First-principles data

When 3C-carborundum (space group F4̄3m) (+1.5% biaxial strain in the (110) plane) is calculated with HSEsol, the calculated lowest direct bandgap is 5.453 eV. Experimentally, unstrained SiC (cubic, F-43m) has a smallest direct gap of 6.0 eV (300 K). When LiBeAs (space group P63mc) is calculated with r²SCAN, the calculated lowest direct bandgap is 2.205 eV. When FrNa₂AsTe₄ (space group I4̄2m) is calculated with r2SCAN+D3(BJ), the calculated lowest direct bandgap is 0.567 eV. When SnHfS₂Se₂ (space group C2) is calculated with LDA, the calculated lowest direct bandgap is 0.438 eV.